First-principles data

[r2SCAN] BaSrIr2Sn2 (space group P4/nmm, no. 129): shear modulus G = 28 GPa, Young's modulus = 70 GPa
[HSE06] TlHg2SbTe4 (space group P-3m1, no. 164): calculated energy band gap = 0.5 eV
[r2SCAN] CuV2O6 (space group I4_122, no. 98): cell volume per atom = 33 Å^3/atom
[r2SCAN+U] LiFeO2 (space group C2/m): site magnetic moment (max.) = 3.98 μ_B, net magnetization = 0.00 T, energy advantage of parallel spin alignment over the best alternative arrangement = -60 meV per magnetic atom; vs measured: LiFeO2 (tetragonal, I41/amd): ordered moment 4.5 μB (for Fe, 77 K)
[r2SCAN] Sc6Sn2As (space group P-62m, no. 189): formation enthalpy = -0.8 eV atom⁻¹
[r2SCAN] TiO2 (space group I-42d, no. 122): formation enthalpy = -3.1 eV atom⁻¹; vs measured: TiO2 (phase not stated): formation enthalpy -944 kJ/mol (298 K)
[r2SCAN] ZnMnSe2 (space group R3m): cell volume per atom = 24 Å^3/atom
[r2SCAN] MnAlSi (space group P4/nmm): compression modulus = 186 GPa